* Pt$_{6}$Pd in R$\bar{3}$m: EAM (force field) (remark: without LO-TO splitting) maximum zone-center phonon frequency (no LO-TO splitting) 154 cm-1
* Ag$_{4}$Co$_{2}$Ni$_{5}$ in Cm: MACE-MPA-0 (machine-learned potential) (remark: without LO-TO splitting) maximum zone-center phonon frequency (no LO-TO splitting) 234 cm-1